Computed values

At the DFT-PBE level, zirconium monosilicide (space group Pnma) (constrained to the TiSi lattice) shows a density of states N(E) averaged over approximately E_F ± 0.2 eV of 0.218 states/eV per atom.
At the LDA (VWN) level, CoCdO2 (space group R-3m) (remark: doubtful: the average over energy may be far from the value at the Fermi level itself, and can even change the other way) shows a density of states N(E) averaged over approximately E_F ± 0.2 eV of 0.954 states/eV per atom.